Computed values

crystal & space group & theory & result \\
\hline
orthorhombic As2Si & - & r²SCAN+rVV10 & a-axis lattice thermal conductivity at 300 K (r2SCAN, phonon BTE) 5.44 W/(m K); lattice contribution to the thermal conductivity along b at 300 K (Boltzmann transport, r2SCAN meta-GGA) 1.78 W/(m K); c-axis κ_lat at 300 K from first-principles Boltzmann transport (r²SCAN) 42.80 W/(m K); Λ at κ_cum/κL = 0.5 (r2SCAN phonon BTE, 300 K) 87.5 nm; isotope-pure κph at T = 300 K, averaged over directions (BTE, r2SCAN) 16.87 W/(m K); proportion of heat-carrying phonon scattering due to four-phonon interactions in an r2SCAN BTE calculation at 300 K 7.2 % \\
BFe6Ge2(11-20) slab & P-62m, hexagonal & r2SCAN & specific surface energy 1.8 J m-2 \\